LaRh₂Si₂N (space group I4/mmm) by r2SCAN+rVV10 => density of states within about 0.4 eV of the Fermi energy 0.370 states/eV per atom
lithium palladium antimonide (Li₂PdSb) (space group F4̄3m), neutral Li vacancy (next to 4 Li and 4 Pd), 32-atom cell by mBEEF => density of states within about 0.4 eV of the Fermi energy 0.330 states/eV per atom
Pt (platinum) (space group I4/mmm) by r2SCAN => density of states within about 0.4 eV of the Fermi energy 1.453 states/eV per atom
potassium hafnium tantalum oxide (K₂HfTaO₆) (space group Fm3̄m), substitutional Rb on the K site, 1 in 8 by HISS => density of states within about 0.4 eV of the Fermi energy 0.394 states/eV per atom
Zr2ZnN (space group R-3m), Sn substituting for Zr, 1 in 14 by PBEsol => density of states within about 0.4 eV of the Fermi energy 0.486 states/eV per atom
intermetallic WPd₃Cu₂ (space group P4/mmm), substitutional Ag on the Cu site, 1 in 8 by HISS => density of states within about 0.4 eV of the Fermi energy 0.387 states/eV per atom
intermetallic MnFe₃Ni₄ (space group P2/m), neutral Ni vacancy (next to 4 Fe, 4 Mn and 4 Ni), 32-atom cell by r2SCAN => density of states within about 0.4 eV of the Fermi energy 0.601 states/eV per atom, DOS spin polarization near EF -51.76 %, net magnetic moment of the simulation cell (spin only) 60.46 Bohr magnetons, largest on-site spin moment 3.700 Bohr magnetons
CaMgCu (space group P21/c) by r2SCAN => density of states within about 0.4 eV of the Fermi energy 0.534 states/eV per atom